Simulation summary

polar orthorhombic ZrO₂ (space group Pca2₁) ((001) film at -1% biaxial strain, uniform polarization reversal with oxygen crossing the cation planes, through Pbcm) was studied in r2SCAN+rVV10, where its cell volume per cation at the saddle point equals 32.78 Å3 and its calculated electronic band gap (at the transition state) equals 4.52 eV.

polar orthorhombic (Pca21) HfO2 with Zr on 25% of the cation sites (stress-free, one quasi-random Hf24Zr8O64 cell, lowest unconstrained path found for polarization reversal in 32 formula units) was studied in r2SCAN+rVV10, where its cell volume per cation at the saddle point equals 33.02 Å3 and its calculated electronic band gap (at the transition state) equals 4.69 eV.